Simulation summary

[r2SCAN+rVV10 with HSE06 band edges] BeTe (110)/Th3N4 (0001) heterostructure: valence band discontinuity ΔE_v (positive if higher in BeTe) = 0.751 eV, conduction band discontinuity ΔE_c (positive if higher in BeTe) = 0.900 eV
[r2SCAN+rVV10 with HSE06 band edges] KNiF3 (100)/BaSnO3 (100) heterostructure: valence band discontinuity ΔE_v (positive if higher in KNiF3) = -1.44 eV, conduction band discontinuity ΔE_c (positive if higher in KNiF3) = 2.22 eV
[r2SCAN+rVV10 with HSE06 band edges] MgSiN2 (010)/InGaN2 (010) [wurtzite (10-10)] heterostructure: valence band discontinuity ΔE_v (positive if higher in MgSiN2) = -0.277 eV, conduction band discontinuity ΔE_c (positive if higher in MgSiN2) = 3.72 eV
[r2SCAN+rVV10] hexagonal CdSe (11-20) on MgTe (10-10): work of separation per unit area = 0.457 J m⁻², shortest nearest-neighbour distance across the interface = 2.56 angstrom, dipole-induced potential shift at the interface = -0.191 eV
[r2SCAN+rVV10 with HSE06 band edges] Ac (111) contact on K3Sb (0001) (remark: this method failed a lab check: a barrier's change between two metals on one substrate): Φ_Bn = -0.342 eV, Φ_Bp = 1.21 eV
[DFT (r2SCAN)] Bi in Cu at 600 K: free energy of grain boundary segregation = -1.04 eV, segregation energy at the most favourable site = -1.52 eV, solute misfit volume = 16.3 Å3
[r2SCAN with hybrid band edges] amorphous HfO1.22N0.52 on top of GaN (remark: a learned potential made the glass): valence band discontinuity ΔE_v (positive if higher in GaN) = 0.183 eV
[r2SCAN+rVV10] ML GaSe/Cu (100) interface: work of separation without relaxation = 0.693 J m⁻², interlayer spacing at the contact = 2.42 angstrom, work function Φ of the contact = 4.63 eV, vacuum-level shift ΔE_vac upon sheet adsorption = -0.573 eV